DFT (r2SCAN) predicts that Ti$_3$Al glass (remark: a learned potential made the glass; some cells are partly ordered) has a specific heat capacity in the harmonic approximation at 100 K of 0.297 kJ/(kg K), a specific heat capacity in the harmonic approximation at 150 K of 0.414 kJ/(kg K), a specific heat capacity in the harmonic approximation at 200 K of 0.476 kJ/(kg K), a specific heat capacity in the harmonic approximation at 250 K of 0.510 kJ/(kg K), a specific heat capacity in the harmonic approximation at 300 K of 0.531 kJ/(kg K) and a specific heat capacity in the harmonic approximation at 400 K of 0.553 kJ/(kg K). r2SCAN+rVV10 gives Al-Y-O glass (cation ratio Al:Y = 64:36) (remark: a learned potential made the glass) a 300 K min. thermal conductivity (Cahill-Pohl) of 1.2 W/mK, a Cahill-Pohl minimum thermal conductivity at high temperature of 1.4 W/mK, a P-wave velocity V$_P$ of 6.49 km/s and a shear wave velocity of 3.43 km/s. DFT (r2SCAN) predicts that Al-Y-O glass (cation ratio Al:Y = 58:42) (remark: a learned potential made the glass) has a DC dielectric constant of 13.394. r2SCAN+rVV10 predicts that amorphous As17Ge11Si10Se62 (remark: a learned potential made the glass; its conductivities tend to be high) has a 300 K min. thermal conductivity (Cahill-Pohl) of 0.25 W/mK, a Cahill-Pohl minimum thermal conductivity at high temperature of 0.25 W/mK, a P-wave velocity V$_P$ of 2.13 km/s and a shear wave velocity of 1.14 km/s. r2SCAN+rVV10 predicts that amorphous Si25Sb15Se60 (remark: a learned potential made the glass; this method failed its lab check; its conductivities tend to be low) has a κ$_{AF}$ at 100 K of 0.116 W/mK, a κ$_{AF}$ at 150 K of 0.125 W/mK, a κ$_{AF}$ at 200 K of 0.131 W/mK, a κ$_{AF}$ at 250 K of 0.134 W/mK, a κ$_{AF}$ at 400 K of 0.139 W/mK and a κ$_{AF}$ at 500 K of 0.140 W/mK. r2SCAN+rVV10 gives amorphous Ge28Se55Te17 (remark: a learned potential made the glass) an average BEC of Ge of 2.38 e, an average BEC of Se of -1.25 e and an average BEC of Te of 0.05 e. r2SCAN+rVV10 gives tantalum lanthanum aluminum oxide glass (Ta$_{0.79}$La$_{0.14}$Al$_{0.07}$O$_{2.29}$) (remark: a learned potential made the glass) an average BEC of Al of 3.26 e, an average BEC of La of 4.46 e, an average BEC of O of -2.37 e and an average BEC of Ta of 5.77 e. r2SCAN+rVV10 gives amorphous Al67Si18Bi15 oxide (remark: a learned potential made the glass; this method failed its lab check; its conductivities tend to be low) a κ$_{AF}$ at 100 K of 0.396 W/mK, a κ$_{AF}$ at 150 K of 0.614 W/mK, a κ$_{AF}$ at 200 K of 0.781 W/mK, a κ$_{AF}$ at 250 K of 0.904 W/mK, a κ$_{AF}$ at 400 K of 1.11 W/mK and a κ$_{AF}$ at 500 K of 1.18 W/mK. hybrid DFT (HSE06) predicts that Ru$_{\mathrm{In}}$ in In$_2$O$_3$ glass (site average) (remark: this method missed its lab check; a learned potential made the glass; only 3 of 6 sites gave a value) has an E$_t$ − E$_V$, vertical transition -1 → 0 of 2.24 eV and a vertical (Franck–Condon) -1 → 0 transition level below the CBM of -0.03 eV. r2SCAN+rVV10 predicts that amorphous Hf46Zr34Mg12Sr8 oxynitride with 6% N (remark: a learned potential made the glass) has a ρ of 7.18 g/cm3. r2SCAN+rVV10 predicts that amorphous Bi61Zr31Ba8 oxide (remark: a learned potential made the glass; the cells have voids) has a specific heat capacity in the harmonic approximation at 500 K of 0.313 kJ/(kg K) and a specific heat capacity in the harmonic approximation at 600 K of 0.320 kJ/(kg K). r2SCAN+rVV10 predicts that ITZO glass (In:Sn:Zn = 37:36:27) (remark: a learned potential made the glass; this method failed its lab check; its conductivities tend to be low) has a κ$_{AF}$ at 600 K of 0.921 W/mK. DFT (r2SCAN) predicts that Co-B-Al-Fe glass (24 at.% B, 20 at.% Al and 15 at.% Fe, balance Co) (remark: a learned potential made the glass) has a ρ of 6.62 g/cm3. r2SCAN+rVV10 predicts that Si$_{0.582}$B$_{0.418}$:H glass (21 at.% H, 2.183 g/cc) (remark: a learned potential made the glass; this method failed its lab check; its conductivities tend to be low) has a κ$_{AF}$ at 100 K of 0.350 W/mK, a κ$_{AF}$ at 150 K of 0.458 W/mK, a κ$_{AF}$ at 200 K of 0.522 W/mK, a κ$_{AF}$ at 250 K of 0.562 W/mK, a κ$_{AF}$ at 400 K of 0.618 W/mK and a κ$_{AF}$ at 500 K of 0.634 W/mK. r2SCAN+rVV10 predicts that amorphous Al54Y24Si22 oxide (remark: a learned potential made the glass; this method failed its lab check; its conductivities tend to be low) has a κ$_{AF}$ at 600 K of 1.18 W/mK. DFT (r2SCAN) gives Fe-B-Hf-Zr glass (20 at.% B, 13 at.% Hf and 10 at.% Zr, balance Fe) (remark: a learned potential made the glass) a ρ of 8.61 g/cm3.